First-principles data

[ωB97M-V/SMD//B3LYP-D4] conversion of CH3C(O)OOH and SiH2F(SiH3) to CH3COOH and SiH2F(OSiH3) in an aqueous medium, non-ionized species at 1 mol·L⁻¹ in pure water, solvent not modeled explicitly (remark: checked against only a few measurements): Gibbs energy of reaction at 25 °C = -539.2 kJ/mol, electronic energy of reaction = -548.0 kJ/mol
[r²SCAN-D4/SMD//B3LYP-D4] aqueous reaction H3PO4 + Si(OH)3(OSiF(OSi(OH)3)2) → SiF(OSi(OH)3)2(OP(O)(OH)2) + Si(OH)4, non-ionized species at 1 mol·L⁻¹ in pure water, solvent not modeled explicitly (remark: checked against only a few measurements): Gibbs energy of reaction at 25 °C = 2.3 kJ/mol
[LC-ωPBE-D3(BJ)/SMD//B3LYP-D4] conversion of HF and GeH(OH)2(GeH3) to GeH4 and GeHF(OH)2 in an aqueous medium, non-ionized species at 1 mol·L⁻¹ in pure water, solvent not modeled explicitly (remark: checked against only a few measurements; the continuum hydrates HF too weakly): Gibbs energy of reaction at 25 °C = -47.0 kJ/mol
[LC-ωPBE-D3(BJ)/SMD//B3LYP-D4] aqueous reaction HOOCCOOH + Zn(OH)(OGa(OH)2(H2O))(H2O)2 → Ga(OH)2(OC(O)(C(O)(OH)))(H2O) + Zn(OH)2(H2O)2, non-ionized species at 1 mol·L⁻¹ in pure water, solvent not modeled explicitly (remark: checked against only a few measurements): Gibbs energy of reaction at 25 °C = 42.9 kJ/mol
[ωB97M-V/C-PCM//B3LYP-D4] the aqueous reaction HF + H15FSi10 (SMILES F[Si]12[SiH2][SiH]3[SiH2][SiH]([SiH2][SiH]([SiH2]3)[SiH2]1)[SiH2]2) → H16F2Si10 (SMILES F[Si]1(F)[SiH2][SiH]2[SiH2][SiH]([SiH3])[SiH2][SiH]([SiH2]2)[SiH2]1), undissociated molecules at 1 mol/L in pure water, no explicit solvent (remark: checked against only a few measurements): Gibbs energy of reaction at 25 °C = -88.0 kJ/mol
[r²SCAN-D4/SMD//B3LYP-D4] conversion of HF and SiF(NHSiH3)3 to SiF2(NHSiH3)2 and SiH3(NH2) in an aqueous medium, non-ionized species at 1 mol·L⁻¹ in pure water, solvent not modeled explicitly (remark: checked against only a few measurements; the continuum hydrates HF too weakly): Gibbs energy of reaction at 25 °C = -72.6 kJ/mol
[DLPNO-CCSD(T)/CBS//B3LYP-D4 plus ωB97M-V/SMD solvation] conversion of H2O and SiH(OSiH3)3 to SiH3(OH) and SiH(OH)(OSiH3)2 in an aqueous medium, non-ionized species at 1 mol·L⁻¹ in pure water, solvent not modeled explicitly (remark: checked against only a few measurements): Gibbs energy of reaction at 25 °C = 9.2 kJ/mol
[r²SCAN-D4/SMD//B3LYP-D4] aqueous reaction H3PO4 + Hf(OH)3(NHHf(OH)3) → P(O)(OH)2(OHf(OH)3) + Hf(OH)3(NH2), non-ionized species at 1 mol·L⁻¹ in pure water, solvent not modeled explicitly (remark: checked against only a few measurements): Gibbs energy of reaction at 25 °C = -84.6 kJ/mol
[r²SCAN-D4/SMD//B3LYP-D4] conversion of CH3C(O)OOH and GeF3(SiH3) to CH3COOH and GeF3(OSiH3) in an aqueous medium, non-ionized species at 1 mol·L⁻¹ in pure water, solvent not modeled explicitly (remark: checked against only a few measurements): Gibbs energy of reaction at 25 °C = -390.5 kJ/mol
[PBE0-D3(BJ)/SMD//B3LYP-D4] conversion of H2O and GaCl2(NH2)(H2O) to NH3 and GaCl2(OH)(H2O) in an aqueous medium, non-ionized species at 1 mol·L⁻¹ in pure water, solvent not modeled explicitly (remark: checked against only a few measurements): Gibbs energy of reaction at 25 °C = 53.3 kJ/mol
[ωB97M-V/C-PCM//B3LYP-D4] aqueous-phase process Si(CH3)3(OSiF3) + H3PO4 → Si(OH)(CH3)3 + SiF3(OP(O)(OH)2), non-ionized species at 1 mol·L⁻¹ in pure water, solvent not modeled explicitly (remark: checked against only a few measurements): Gibbs energy of reaction at 25 °C = 37.3 kJ/mol
[DLPNO-CCSD(T)/CBS//B3LYP-D4 plus ωB97M-V/SMD solvation] the aqueous reaction H11N5Si3 (SMILES N[Si]1(N)N[SiH2]N[SiH2]N1) + H3PO4 → Si(NH2)2(OP(O)(OH)2)(NHSiH2NHSiH2NH2), undissociated molecules at 1 mol/L in pure water, no explicit solvent (remark: checked against only a few measurements): Gibbs energy of reaction at 25 °C = -59.2 kJ/mol
[ωB97M-V/SMD//B3LYP-D4] conversion of HCl and GeCl2(OH)(OGeH3) to GeH3(OH) and GeCl3(OH) in an aqueous medium, non-ionized species at 1 mol·L⁻¹ in pure water, solvent not modeled explicitly (remark: checked against only a few measurements): Gibbs energy of reaction at 25 °C = -19.1 kJ/mol, electronic energy of reaction = -16.2 kJ/mol
[LC-ωPBE-D3(BJ)/SMD//B3LYP-D4] the aqueous reaction Si(OH)3(CH=CH2) + H2O → CH2(=CH2) + Si(OH)4, undissociated molecules at 1 mol/L in pure water, no explicit solvent (remark: checked against only a few measurements): Gibbs energy of reaction at 25 °C = -98.9 kJ/mol
[LC-ωPBE-D3(BJ)/SMD//B3LYP-D4] conversion of HF and SiHF(GeH3)2 to SiHF2(GeH3) and GeH4 in an aqueous medium, non-ionized species at 1 mol·L⁻¹ in pure water, solvent not modeled explicitly (remark: checked against only a few measurements; the continuum hydrates HF too weakly): Gibbs energy of reaction at 25 °C = -114.4 kJ/mol
[ωB97M-V/C-PCM//B3LYP-D4] the aqueous reaction H2O + Si(GeH3)2(OSiH3)2 → Si(OH)(GeH3)(OSiH3)2 + GeH4, undissociated molecules at 1 mol/L in pure water, no explicit solvent (remark: checked against only a few measurements): Gibbs energy of reaction at 25 °C = -114.7 kJ/mol